Computed values

Within r2SCAN meta-GGA, Sc2Zr2Ta7C9 [R-3m] is found to have a magnetic moment of 0.00 μB per atom.